TmRhSb (thulium rhodium antimonide) (Pnma); r2SCAN; heat of formation: -1.10 eV/atom
CaHgO2 (calcium mercury oxide) (R-3m); r2SCAN; heat of formation: -1.93 eV/atom
Er5P4Se (R-3m); r2SCAN; heat of formation: -1.95 eV/atom
intermetallic Ba3PdCd3 (C2/m); r2SCAN; heat of formation: -0.42 eV/atom
Zr8O2N (P-3m1); r²SCAN+rVV10; heat of formation: -1.42 eV/atom
intermetallic GdHg5 (P-62m); r2SCAN; heat of formation: -0.26 eV/atom
NaHg2In2 (I4/mmm); r²SCAN+rVV10; heat of formation: -0.11 eV/atom
Sc10Ge3Te3 (P-62m); r²SCAN+rVV10; heat of formation: -0.95 eV/atom